First-principles data

| formula | symmetry | system | method | remark | result |
|---|---|---|---|---|---|
| Ti2CN | I4_1/amd, no. 141 | Cl_{i} center, another low site, Cl takes a site of N and pushes that atom out, Cl next to 6 Ti and 7 C and 4 N, one N atom moved from its own site to a site of C, host C displaced off the lattice sites, 0.03 Å from the nearest ideal N site | r2SCAN meta-GGA | - | partial charge on chlorine from Bader analysis -0.84 e; Cl Bader volume 15.2 Å^3 |
| alpha-Al2O3 | - | Cl_{O}-Ga_{Al} associate, charge +1, atom: Cl with 3 Al at 2.13 to 2.25 Å, 1 Ga at 2.30 Å and 7 O at 2.68 to 2.75 Å, part of the defect | r2SCAN meta-GGA | - | QTAIM atomic charge of Cl in the ground state -0.85 e |
| CoSi2(111) without adsorbates, its outer trilayer consisting of one Co plane between two Si planes | - | Cl atom (bonded to Si of the surface; one of 2 alike) of reacted NbCl5 (split into Cl3Nb (on Co and Si) and 2 × Cl (on Si)), coverage 0.91 per nm² | r2SCAN on r2SCAN+rVV10 geometries | other products may be lower | atoms-in-molecules (AIM) charge on Cl in the ground state -0.71 e; Bader charge of Cl with the core hole (hole charge included) -0.06 e; Bader electron gain ΔN of the adsorbate in response to core ionization (overestimates the transferred charge) 0.48 |
| Si(100)-(2×1) with the dangling bond of every dimer atom saturated by one F | - | Cl atom (bonded to Ta; Cl-Ta 2.23 Å) of intact adsorbed TaCl5, coverage 0.85 per nm² | r2SCAN on r2SCAN+rVV10 geometries | - | atoms-in-molecules (AIM) charge on Cl in the ground state -0.42 e |
| bare In0.5Ga0.5As (110) substrate | - | Cl atom (bonded to Hf, and to Ga of the surface) of intact adsorbed HfCl4, coverage 0.69 per nm² | r2SCAN on r2SCAN+rVV10 geometries | the alloy is an ordered stand-in | atoms-in-molecules (AIM) charge on Cl in the ground state -0.67 e; Bader charge of Cl with the core hole (hole charge included) -0.01 e; Bader electron gain ΔN of the adsorbate in response to core ionization (overestimates the transferred charge) 0.26 |
| bare TiN (100) substrate | - | Cl atom (in Cl2Si; bonded to Si, and to Ti of the surface; one of 2 alike) of the adsorbed product of the step SiCl3* → SiCl2* + Cl* (earlier: Si2Cl6 dissociates at its bond to SiCl3; SiCl3 = trichlorosilyl), coverage 0.86 per nm² | r2SCAN on r2SCAN+rVV10 geometries | the program warned about the relaxation's electronic state; the product may have lower forms | atoms-in-molecules (AIM) charge on Cl in the ground state -0.75 e; Bader charge of Cl with the core hole (hole charge included) -0.08 e; Bader electron gain ΔN of the adsorbate in response to core ionization (overestimates the transferred charge) 0.60 |
| excess chlorine atom in a-Ta4N5 | - | in one cell, at the most stable site, with nearby atoms Ta 2.41, Ta 2.74, Ta 2.81, Ta 2.99 Å away | r2SCAN meta-GGA | a most stable site has a host atom moved to another place, and a lower one may have been missed; a learned potential made the glass | AIM charge of Cl -0.71 e; estimated partial volume per Cl atom 10.5 Å^3; maximum atomic displacement in the host (occurring for Ta) 4.52 Å |
| bare monoclinic ZrO2(-111) | - | Cl atom (bonded to Si) of intact adsorbed SiHCl3, coverage 0.75 per nm² | r2SCAN on r2SCAN+rVV10 geometries | at best metastable, as a reacted form is lower | atoms-in-molecules (AIM) charge on Cl in the ground state -0.72 e; Bader charge of Cl with the core hole (hole charge included) 0.03 e; Bader electron gain ΔN of the adsorbate in response to core ionization (overestimates the transferred charge) 0.18 |
| Al3Ni2 | P-3m1, no. 164 | Cl_{i} center, another low site, Cl takes a site of Ni and pushes that atom out, Cl next to 4 Al, host Ni displaced off the lattice sites, 0.69 Å from the nearest ideal Ni site | r2SCAN meta-GGA | - | partial charge on chlorine from Bader analysis -1.18 e; Cl Bader volume 21.0 Å^3 |
| ZrB2 | P6/mmm, no. 191 | V_Zr–Cl complex, Cl next to 4 B and 2 Zr | r2SCAN meta-GGA | - | partial charge on chlorine from Bader analysis -0.67 e; Cl Bader volume 14.8 Å^3 |
| bare Cu(111) slab | - | Cl atom (bonded to 3 Cu of the surface; one of 3 alike) of reacted BiCl3 (split into Bi (on Cu) and 3 × Cl (on Cu)), coverage 1.14 per nm² | r2SCAN on r2SCAN+rVV10 geometries | other products may be lower | atoms-in-molecules (AIM) charge on Cl in the ground state -0.54 e; Bader charge of Cl with the core hole (hole charge included) -0.02 e; Bader electron gain ΔN of the adsorbate in response to core ionization (overestimates the transferred charge) 0.61 |
| OH-terminated α-cristobalite SiO2(101) bearing 4.9 single Si–OH groups per square nanometer | - | Cl atom (bonded to W; one of 3 alike) of intact adsorbed WCl5, coverage 0.61 per nm² | r2SCAN on r2SCAN+rVV10 geometries | less sure, as electrons probably drifted into a level that the hole pulls down | Bader charge of Cl with the core hole (hole charge included) 0.08 e; Bader electron gain ΔN of the adsorbate in response to core ionization (overestimates the transferred charge) 0.09 |
| AlN(10-10), with one F on each top Al and one H on each top N | - | Cl atom (in BCl2; bonded to B; one of 2 alike) of reacted BCl3 (split into BCl2F (with F from the slab, with no bond to the surface) and Cl (on Al)), coverage 1.08 per nm² | r2SCAN on r2SCAN+rVV10 geometries | other products may be lower | atoms-in-molecules (AIM) charge on Cl in the ground state -0.68 e; Bader charge of Cl with the core hole (hole charge included) 0.09 e; Bader electron gain ΔN of the adsorbate in response to core ionization (overestimates the transferred charge) 0.11; spread of initial-state Cl 2p3/2 binding-energy shifts over like sites (maximum minus minimum) 0.10 eV |
| hydroxylated (0001) slab of hexagonal La2O3 (OH coverage: 10.0 nm⁻²) | - | Cl atom (bonded to Mo, and to La of the surface; accepting 2 H bonds from O) of intact adsorbed MoO2Cl2, coverage 0.83 per nm² | r2SCAN on r2SCAN+rVV10 geometries | one of several forms of this termination; the surface is metastable, as it has a lower form; partly dissociated, with a bond stretched by over 18%; a bond of the surface opens; a little less sure, as it converged slowly | Bader charge of Cl with the core hole (hole charge included) 0.01 e; Bader electron gain ΔN of the adsorbate in response to core ionization (overestimates the transferred charge) 0.19 |
| bare Si0.5Ge0.5(100), with buckled dimers (p(2×2)) | - | Cl atom (in Cl3Ti; bonded to Ti, and to Si of the surface; one of 2 alike) of reacted TiCl4 (split into Cl3Ti (on Ge and Si) and Cl (on Si)), coverage 0.82 per nm² | r2SCAN on r2SCAN+rVV10 geometries | one random arrangement of the alloy; other products may be lower | atoms-in-molecules (AIM) charge on Cl in the ground state -0.72 e; Bader charge of Cl with the core hole (hole charge included) -0.06 e; Bader electron gain ΔN of the adsorbate in response to core ionization (overestimates the transferred charge) 0.29; spread of initial-state Cl 2p3/2 binding-energy shifts over like sites (maximum minus minimum) 0.07 eV |
| hydroxylated (001) surface of anatase TiO2 with 4.7 terminal OH groups per nm² | - | Cl atom (bonded to Si; accepting an H bond from O) of intact adsorbed SiH2Cl2, coverage 0.78 per nm² | r2SCAN on r2SCAN+rVV10 geometries | the real surface's full reconstruction is left out; partly dissociated, with a bond stretched by over 18% | atoms-in-molecules (AIM) charge on Cl in the ground state -0.75 e; Bader charge of Cl with the core hole (hole charge included) 0.02 e; Bader electron gain ΔN of the adsorbate in response to core ionization (overestimates the transferred charge) 0.19 |
| bare Mo(110) slab | - | Cl atom (bonded to Si, and to Mo of the surface; one of 2 alike) of intact adsorbed SiCl2, coverage 0.89 per nm² | r2SCAN on r2SCAN+rVV10 geometries | at best metastable, as a reacted form is lower | atoms-in-molecules (AIM) charge on Cl in the ground state -0.72 e; Bader charge of Cl with the core hole (hole charge included) -0.12 e; Bader electron gain ΔN of the adsorbate in response to core ionization (overestimates the transferred charge) 0.66; spread of initial-state Cl 2p3/2 binding-energy shifts over like sites (maximum minus minimum) 0.29 eV |
| fluorinated wurtzite ZnO(10-10) slab, 11.9 F per nm² | - | Cl atom (bonded to Hf, and to 2 Zn of the surface) of intact adsorbed HfCl4, coverage 0.75 per nm² | r2SCAN on r2SCAN+rVV10 geometries | the surface is metastable, as it has a lower form; at best metastable, as a reacted form is lower; a bond of the surface opens | atoms-in-molecules (AIM) charge on Cl in the ground state -0.62 e; Bader charge of Cl with the core hole (hole charge included) 0.04 e; Bader electron gain ΔN of the adsorbate in response to core ionization (overestimates the transferred charge) 0.26 |
| Ru | P6_3/mmc, no. 194 | off-center substitutional Cl on the Ru site, 96-site supercell | r2SCAN meta-GGA | - | partial charge on chlorine from Bader analysis -0.47 e; nearest Cl–Ru separation 2.30 Å; off-center displacement of Cl 0.55 Å; Cl coordination number (CN) 3; Ω_rel 4.3 Å^3; minimum principal value of the elastic dipole tensor Pij 8.0 eV |
| pristine monoclinic HfO2(-111) | - | Cl atom (in Cl3Ge; bonded to Ge) of reacted GeCl4 (split into Cl3Ge (on Hf and O) and Cl (on Hf)), coverage 0.76 per nm² | r2SCAN on r2SCAN+rVV10 geometries | other products may be lower | atoms-in-molecules (AIM) charge on Cl in the ground state -0.46 e; Bader charge of Cl with the core hole (hole charge included) 0.17 e; Bader electron gain ΔN of the adsorbate in response to core ionization (overestimates the transferred charge) 0.23 |
| pristine β-Si3N4(10-10) | - | Cl atom (in AlCl; bonded to Al) of reacted AlCl3 (split into AlCl (on N) and 2 × Cl (on Si)), coverage 0.76 per nm² | r2SCAN on r2SCAN+rVV10 geometries | other products may be lower | atoms-in-molecules (AIM) charge on Cl in the ground state -0.79 e; Bader charge of Cl with the core hole (hole charge included) 0.04 e; Bader electron gain ΔN of the adsorbate in response to core ionization (overestimates the transferred charge) 0.18 |
| bare cubic TaN(100), distorted | - | Cl atom (bonded to Si, and to Ta of the surface; Cl-Si 2.50 Å, Cl-surface Ta 2.52 Å; one of 3 alike) of intact adsorbed Si2Cl6, coverage 0.65 per nm² | r2SCAN on r2SCAN+rVV10 geometries | the thin slab distorts; the surface is metastable, as it has a lower form; partly dissociated, with a bond stretched by over 18% | atoms-in-molecules (AIM) charge on Cl in the ground state -0.66 e; Bader charge of Cl with the core hole (hole charge included) -0.03 e; Bader electron gain ΔN of the adsorbate in response to core ionization (overestimates the transferred charge) 0.55 |
| bare Ta(110) slab | - | Cl atom (in Cl2Ti; bonded to Ti, and to 2 Ta of the surface; one of 2 alike) of the adsorbed product of the step TiCl3* → TiCl2* + Cl* (earlier: TiCl4 dissociates at its bond to Cl), coverage 0.81 per nm² | r2SCAN on r2SCAN+rVV10 geometries | may be in another magnetic state; the product may have lower forms | atoms-in-molecules (AIM) charge on Cl in the ground state -0.75 e; Bader charge of Cl with the core hole (hole charge included) -0.17 e; Bader electron gain ΔN of the adsorbate in response to core ionization (overestimates the transferred charge) 0.61 |
| NbB2 | P6/mmm, no. 191 | Cl_{i} diffusion, at the highest saddle for diffusion in three dimensions, Cl next to 2 B and 2 Nb | r2SCAN meta-GGA | the real crystal is probably full of vacancies, unlike this ideal one | partial charge on chlorine from Bader analysis -1.10 e; Cl Bader volume 12.4 Å^3 |